Calculated properties

| Crystal | System | Method | Remark | Stable charge with the Fermi level at the VBM of 4H-SiC [e] | Stable charge with the Fermi level at the CBM of 4H-SiC [e] |
|---|---|---|---|---|---|
| O on C's site near the interface of nitrided SiO2 on the polar faces of 4H-SiC | depth 3.3 Å into 4H-SiC measured from interface 1, the (0001) Si face of 4H-SiC facing nitrided SiO₂ | HISS | one site in one model; shallow levels aren't counted | 2 | 0.00 |
| interstitial O atom close to the interface between Al₂O₃ and 4H-SiC(0001) | Al₂O₃/4H-SiC(0001̄) C-face interface 2, 5.2 Å into the amorphous Al₂O₃, neighbours 2 Al at q = 0 and 3 Al at q = -2 | HSE | one site in one model; shallow levels aren't counted; the defect moves or rebonds away from this site; its depth differs with its charge | 0.00 | -2 |